First-principles data

| formula | space group | case | method | remark | result | lab value |
|---|---|---|---|---|---|---|
| CrRh(100) | Cmmm | film thickness 5.7 Å | r2SCAN meta-GGA | - | γ_surf 2.9 J m⁻² | - |
| KHgSe | C2/m | - | HSE06@PBE | - | computed lowest direct bandgap 1.380 eV | - |
| ZnGa2Se2S2 | Pm | - | rev-vdW-DF2 | - | atomic volume 22 Å^3/atom | - |
| LaYO2(10-10) | R-3m | film thickness 11.0 Å | r2SCAN meta-GGA | - | γ_surf 0.8 J m⁻² | - |
| PbN2S2 | P2_12_12_1 | neutral Pb vacancy (VPb), 40-atom simulation cell | r2SCAN+rVV10 | - | mean outward displacement of first-shell atoms from the defect site 0.280 Å; greatest distance moved by any host atom 0.608 Å | - |
| InGaS3 | P6_1 | Se-on-S substitution (SeS) (site 2 of 3), on 1 of 18 sublattice sites | DFT (PBEsol) | - | substitution energy E_sub 0.2 eV | - |
| LaPdAl11 | P-1 | neutral Al vacancy (VAl) (next to 9 Al, 2 La and 1 Pd), 26-atom host supercell, chemical potentials taken from the elemental phases | r2SCAN+rVV10 | - | formation enthalpy 0.6 eV | - |
| PdZn5 | Amm2 | - | DFT (PBEsol) | - | bulk modulus B_0 120 GPa | - |
| CuGaTeS | Cc | - | HSE06 hybrid DFT | doubtful: it includes the strain energy of another functional's geometry | excess enthalpy over a mechanical mixture of I-42d CuGaTe2 and I-42d CuGaS2 39.03 meV per atom | - |
| BaMg6Al2 | P4/mmm | - | TM | - | density of states within about 0.4 eV of the Fermi energy 0.443 states/eV per atom | - |
| AuAg | Imma | (001) surface, 14.2 Å film | r2SCAN meta-GGA | - | γ_surf 1.0 J m⁻² | - |
| L12 CrPt3 | - | Hf-on-Pt substitution (HfPt), on 1 of 24 sublattice sites | MS1 | - | density of states within about 0.4 eV of the Fermi energy 0.871 states/eV per atom; spin polarization around the Fermi energy 56.58 %; maximum local spin moment 3.078 Bohr magnetons | - |
| alpha-Sn | Fd-3m | Ir substituting for Sn, 1 in 32 | DFT (PBEsol) | - | density of states within about 0.4 eV of the Fermi energy 0.233 states/eV per atom | - |
| Y2RhNiAl | Imm2 | - | r2SCAN meta-GGA | - | density of states within about 0.2 eV of the Fermi energy 0.718 states/eV per atom | - |
| Mg2LaPt2 | P2/m | - | r2SCAN meta-GGA | - | density of states within about 0.4 eV of the Fermi energy 0.499 states/eV per atom | - |
| Ti2IrRhCo2Al2 | P-4m2 | Cu-on-Co substitution (CuCo) (site 1 of 2), on 1 of 8 sublattice sites | BEEF-vdW | doubtful: it includes the strain energy of another functional's geometry | substitution energy E_sub 0.6 eV | - |
| Ti5TaIn4(101) | P4/mmm | film thickness 11.7 Å | DFT (PBEsol) | - | γ_surf 1.7 J m⁻² | - |
| ErV17B12 | P4/m | - | DFT (PBEsol) | - | density of states within about 0.4 eV of the Fermi energy 0.612 states/eV per atom; spin polarization around the Fermi energy -20.20 %; maximum local spin moment 2.718 Bohr magnetons | - |
| VPtSe3Te | Pm | - | r2SCAN meta-GGA | doubtful: it includes the strain energy of another functional's geometry | E_form -0.6 eV/atom | - |
| tin(II) sulfide(100) | I4/m | film thickness 11.1 Å | DFT (PBEsol) | - | computed E_g 1.1 eV | bulk SnS (orthorhombic, Pnma): band gap = 1.09 eV (300 K) |
| CaAu6Zn6 | P6/mmm | neutral N at an interstitial site (N_i), 39-atom simulation cell | HSE06 hybrid DFT | - | density of states within about 0.4 eV of the Fermi energy 0.268 states/eV per atom | - |
| MgAu5Cu4(110) | P4/mmm | film thickness 9.0 Å | r2SCAN meta-GGA | - | γ_surf 1.0 J m⁻² | - |
| CdZnSSe(010) | Pm | film thickness 18.1 Å | MACE-MPA-0 (machine-learned potential) | - | γ_surf 0.2 J m⁻² | - |
| MnNiGe | Pnma | (001) surface, 7.0 Å film | PET-OMat-S (machine-learned potential) | - | γ_surf 1.7 J m⁻² | - |